| formula | system | theory | remark | result |
|---|---|---|---|---|
| bare Cu(111) slab | C atom (bonded to 2 H and 2 C; one of 2 alike) of intact adsorbed BuOH, adsorption density 1.14 nm⁻² | r2SCAN+rVV10 | - | d(C–H) 1.10 Å; interatomic distance between bonded C atoms 1.52 Å; height along the surface normal, measured from the adsorbate-free slab's topmost heavy atom 3.4 Å |
| (101) surface of α-cristobalite SiO2 with a single-silanol density of 4.9 nm⁻² | C atom (in a molecule with no bond to the surface; bonded to 3 H and C) of intact adsorbed butanal, adsorption density 0.61 nm⁻² | r2SCAN+rVV10 | at best metastable, as a reacted form is lower | d(C–H) 1.09 Å; interatomic distance between bonded C atoms 1.52 Å; height along the surface normal, measured from the adsorbate-free slab's topmost heavy atom 1.9 Å |
| hydroxylated monoclinic HfO2(-111) surface (2.3 terminal OH/nm², 2.3 bridging OH/nm²) | C atom (bonded to H, O and 2 C) of intact adsorbed iPrOH, adsorption density 0.76 nm⁻² | r2SCAN+rVV10 | - | d(C–H) 1.09 Å; d(C–O) 1.45 Å; minimum bond distance r_min(C–C) 1.51 Å; maximum C–C bond length 1.52 Å; height along the surface normal, measured from the adsorbate-free slab's topmost heavy atom 1.4 Å |
| Ru(0001), with a quarter layer of O in hcp hollows (2×2) | C atom (in C10H9Ru; bonded to H, 2 C and Ru, and to Ru of the surface) of the adsorbed product of the step RuCp2 → C10H9Ru* + H* (RuCp2 dissociates at a C-H bond of a ring), coverage 0.99 per nm² | r2SCAN+rVV10 | the product may have lower forms | d(C–H) 1.09 Å; minimum bond distance r_min(C–C) 1.43 Å; maximum C–C bond length 1.47 Å; d(C–Ru) 2.17 Å; adsorbate–surface C–Ru bond length 2.49 Å; height along the surface normal, measured from the adsorbate-free slab's topmost heavy atom 1.3 Å |